- CuNb (P6_3/mmc): PW91 (remark: doubtful) density of states within about 0.2 eV of the Fermi energy 0.672 states/eV per atom
- Ir2NbTa (P4/mmm), -1.6% biaxial strain in the (001) plane: DFT (PBEsol) (001) out-of-plane strain 1.552 %
- AlB5N6 (P-62m): r2SCAN meta-GGA harmonic mean of the directional hole effective masses 0.964 m0
- Bi2MgTiZr2 (Immm), +2% biaxial strain in the (001) plane: MACE-MPA-0 (machine-learned potential) (remark: doubtful: it relaxed to a cell whose proportions differ from the given one's by over 8%) V/N 23.2 A^3/atom
- B2MnO6Pb2 (P2_1/c): PBE+U a-axis lattice constant 5.643 Å, b-axis lattice constant 9.317 Å, c lattice constant 6.494 Å, β angle of the conventional unit cell 116.2 degrees
- CuGaW2O8 (C2/c): DFT (PBEsol) (remark: doubtful) effective mass of electrons 1.88 m0
- In4SSeTe2 (Pm): SCAN effective mass of electrons 0.09 m0
- AlGa2LuO6 (Cm), +3% biaxial strain in the (001) plane, other dimensions held: PBE+D3(BJ) strain energy 20.63 meV/atom, mean in-plane stress σ_∥ (positive = tensile) 8.697 GPa
- Cu2GaO4Sc (P-3m1), at 12 GPa: DFT (PBE) computed minimum vertical band gap 1.726 eV
- LiNbO3-type magnesium metasilicate: rSCAN E_f -2.92 eV per atom; vs experiment: MgSiO3 (I): formation enthalpy = -1548.9 kJ/mol (298.15 K, HF solution calorimetry)
- InGa3Te4 (P3m1): PBE+D3(BJ) a-axis lattice constant 4.139 Å, c lattice constant 33.52 Å, density ρ 5.574 g/cm3, mean nearest-neighbour distance 2.629 Å, minimum distance from Ga to its nearest neighbors 2.444 Å, distance from gallium to the furthest atom in its first coordination sphere 2.703 Å
- Cu2InGaO4 (P-3m1), +1.5% uniaxial strain along [0001], other dimensions held: WC computed minimum vertical band gap 0.814 eV
- KTaS3 (R3m): DFT (PBEsol) V/N 22.5 A^3/atom
- PbS4Zn3 (R3m): DFT (PBEsol) E_f -0.64 eV per atom
- NiSnO2Cl2, sheet: PBE+U net spin moment 0.33 μB per atom
- GaAs (P63/mmc), on the lattice of AlAs: r2SCAN meta-GGA lowest optical-branch frequency at the BZ center (negative for an imaginary mode) 77.66 cm^-1